formula & symmetry & case & functional & calculated band gap [eV] \\
\hline
CdTaO3 & Pm-3m & on the lattice of HgTaO3 & WC & 0.00 \\